Task: estimate the r2SCAN result for trigonal BaSi2 (space group P-3m1).
Answer: ε_2^inter(3 eV) 12 and ε_2^inter(5 eV) 10

Q: What does r2SCAN give for Pd4CuZn5 (space group P4/mmm)?
A: The ε_2^inter(0.5 eV) is 66, the ε_2^inter(0.75 eV) is 34, the ε_2^inter(1 eV) is 22, the ε_2^inter(1.25 eV) is 15, the ε_2^inter(1.5 eV) is 11 and the ε_2^inter(2 eV) is 7.9.